olivine LiScGeO4 by r²SCAN -> energy of the self-trapped hole level above the valence band maximum 2.08 eV, EST (hole) 0.774 eV
La3Al5O12 [Ia-3d] by r²SCAN -> energy of the self-trapped hole level above the valence band maximum 1.84 eV, EST (hole) 0.449 eV
BaNd2ZnO5 [I4/mcm] by r2SCAN+rVV10 -> energy of the self-trapped hole level above the valence band maximum 1.16 eV, EST (hole) 0.35 eV
magnesium orthotellurate [R-3] by r²SCAN -> energy of the self-trapped hole level above the valence band maximum 2.13 eV, EST (hole) 0.795 eV
cadmium pyrotantalate [C2/m] by r²SCAN -> energy of the self-trapped hole level above the valence band maximum 1.00 eV, EST (hole) 0.333 eV
B3 Ba3 O9 Sc1 [R-3] by r²SCAN -> energy of the self-trapped hole level above the valence band maximum 2.03 eV, EST (hole) 0.788 eV
ordered KBr0.8Cl0.2 [I4/m] by r2SCAN+rVV10 -> energy of the self-trapped hole level above the valence band maximum 2.46 eV, EST (hole) 0.77 eV, energy barrier for small-polaron hopping of holes 0.298 eV
Si6O11(C4H10N2)(OH)2 [C2/c] by r2SCAN+rVV10 -> energy of the self-trapped hole level above the valence band maximum 2.61 eV, EST (hole) 1.283 eV
langasite-type Ba3Zn3(TeO6)(PO4)2 by r2SCAN+rVV10 -> energy of the self-trapped hole level above the valence band maximum 1.69 eV, EST (hole) 0.60 eV
magnesium selenate [Cmcm] by r2SCAN+rVV10 -> energy of the self-trapped hole level above the valence band maximum 2.08 eV, EST (hole) 0.696 eV
Al2 La4 O9 [P21/c] by r²SCAN -> energy of the self-trapped hole level above the valence band maximum 1.73 eV, EST (hole) 0.703 eV
powellite (calcium molybdenum oxide) by r²SCAN -> energy of the self-trapped hole level above the valence band maximum 1.32 eV, EST (hole) 0.411 eV
ErCuW2O8 [P-1] by r²SCAN -> energy of the self-trapped hole level above the valence band maximum 0.63 eV, EST (hole) 0.24 eV
Cs2 Li1 O4 V1 [Cmc21] by r²SCAN -> energy of the self-trapped hole level above the valence band maximum 1.33 eV, EST (hole) 0.54 eV
orthorhombic perovskite calcium titanium trioxide by r²SCAN -> energy of the self-trapped hole level above the valence band maximum 1.34 eV, EST (hole) 0.48 eV
Bi5 K1 Nb4 O18 [Cm] by r²SCAN -> energy of the self-trapped hole level above the valence band maximum 1.28 eV, EST (hole) 0.496 eV
O6 Si2 Ti1 [C2/c] by r²SCAN -> energy of the self-trapped hole level above the valence band maximum 2.20 eV, EST (hole) 0.725 eV
Mo2 O11 Pb1 Se2 [P-1] by r2SCAN+rVV10 -> energy of the self-trapped hole level above the valence band maximum 1.06 eV, EST (hole) 0.388 eV
Bi15 O24 Y1 [Pm] by r²SCAN -> energy of the self-trapped hole level above the valence band maximum 1.37 eV
hexagonal Li2O2 [P63/mmc] by r²SCAN -> energy of the self-trapped hole level above the valence band maximum 2.21 eV, EST (hole) 0.826 eV
TeSO4 [Cc] by r²SCAN -> energy of the self-trapped hole level above the valence band maximum 2.46 eV, EST (hole) 0.99 eV
MgZrO3 [R3c] by r²SCAN -> energy of the self-trapped hole level above the valence band maximum 2.06 eV, EST (hole) 0.79 eV, depth of the self-trapped hole level on O 2.06 eV
scandium sesquioxide [R-3c] by r²SCAN -> energy of the self-trapped hole level above the valence band maximum 1.59 eV, EST (hole) 0.533 eV
Br1 N3 Rb2 [P4/mbm] by r2SCAN+rVV10 -> energy of the self-trapped hole level above the valence band maximum 1.05 eV, EST (hole) 0.43 eV
In2(N2H6)F8·2H2O [P-1] by r2SCAN+rVV10 -> energy of the self-trapped hole level above the valence band maximum 5.63 eV, EST (hole) 2.018 eV
As3 Hf2 O12 Rb1 [R-3c] by r²SCAN -> energy of the self-trapped hole level above the valence band maximum 2.42 eV, EST (hole) 0.844 eV
LaAsO3 [P21/m] by r²SCAN -> energy of the self-trapped hole level above the valence band maximum 1.38 eV, EST (hole) 0.40 eV
O4 Sn1 Zr1 [Cmmm] by r²SCAN -> energy of the self-trapped hole level above the valence band maximum 1.45 eV, EST (hole) 0.34 eV
sodium metaphosphate [P-1] by r²SCAN -> energy of the self-trapped hole level above the valence band maximum 2.92 eV, EST (hole) 1.298 eV
BaSn(BO3)2 [R-3] by r²SCAN -> energy of the self-trapped hole level above the valence band maximum 2.26 eV, EST (hole) 0.89 eV
terbium orthotantalate [P2/c] by r²SCAN -> energy of the self-trapped hole level above the valence band maximum 1.83 eV, EST (hole) 0.49 eV
Al22 Mg7 O40 [Cm] by r²SCAN -> energy of the self-trapped hole level above the valence band maximum 2.39 eV, EST (hole) 1.06 eV